DFT results

When the reaction HCOOH* → CHOH* + O* on Mo(110) precovered with 10.7 F per nm² (1.12 nm² cell) is calculated with harmonic transition-state theory on RPBE//rev-vdW-DF2 (remark: the layer has a lower arrangement that the search missed; the layer rearranges into a higher form than its reference, and a lower one may exist; the barrier may be far too high, as the top wasn't joined to the reactant; any barrier to entering the layer is left out; no saddle, as the path falls straight to the products), the log10 of the reactive sticking probability at 300 °C, assuming no blocking by the layer is -6.0.

When the reaction Ru(PhEt)(chd)* → Ru(chd)* + PhEt* on Ru(0001) precovered with 10.1 H per nm² (1.59 nm² cell, PhEt: ethylbenzene, chd: 1,3-cyclohexadiene) is calculated with harmonic transition-state theory on rev-vdW-DF2 (remark: this method missed its lab check on clean surfaces' barriers; the search may have missed a lower arrangement of the layer; the path may rise further; any barrier to entering the layer is left out; only an estimate, as no saddle converged; may be too fast, as any rise to the separated fragments isn't counted), the log10 of the reactive sticking probability at 300 °C, assuming no blocking by the layer is -3.0.

We ran harmonic transition-state theory on RPBE//rev-vdW-DF2 on the dissociation of adsorbed RhCl(PF₃)₂ into adsorbed Rh(PF₃)₂ and Cl on NH-precovered Rh(111) (3.8 NH per nm²) (lateral cell area: 1.57 nm²) (remark: may be too fast, as any rise to the separated fragments isn't counted) and found that its log10 of the reactive sticking probability at 300 °C, assuming no blocking by the layer is 0.0.